First-principles data

H-covered Si(110) with one adatom bound to each topmost Si, etch step (*Si)(*SiH)SiBr2 + HBr(g) → (*SiH)SiBr3 + *SiH (HBr breaking the Si-Si back bond; once the site has reacted with 1 HBr), simulation box with 1.25 nm² in-plane area by HSE06-D3(BJ)//r2SCAN+rVV10 (remark: r2SCAN+rVV10 missed its lab check on barriers; a lower path may exist) → barrier height ΔE‡ above the adsorbed pre-reaction complex 1.93 eV, E(TS) − E(separated reactants) 1.62 eV, reverse activation energy 3.60 eV
a-SiO<sub>2</sub> with a surface fluorine concentration of 4.1 at./nm², etch step (*O)SiF3 + NF3(g) → *ONF2 + SiF4(g) (NF3 breaking the last Si-O back bond; once the site has reacted with 1 HF), Si site with initial Si-F bond lengths of 1.56, 1.57 and 1.57 Å and Si-O of 1.61 Å, cleavage of the 1.61 Å bond, 1.45 nm² surface cell by r2SCAN+rVV10 (remark: this method missed its lab check on barriers; a lower path may exist; one patch of a glass that a learned potential made; one site of one small amorphous model; the surface is metastable, as it has a lower form) → barrier height ΔE‡ above the adsorbed pre-reaction complex 1.86 eV, E(TS) − E(separated reactants) 1.66 eV, E(TS) − E(adsorbed products) 2.19 eV, overall energy barrier (largest increase from any state to a subsequent one, including desorption) 1.86 eV